Simulation summary

orthorhombic uranium antimonide USb₂ in Pnma, No. 62 by PBEsol => net magnetic moment μ 0.70 μ_B/atom
orthorhombic CrCu₃ intermetallic in Pmmn, No. 59, in the CrRh₃ lattice by PBEsol => net magnetic moment μ 0.92 μ_B/atom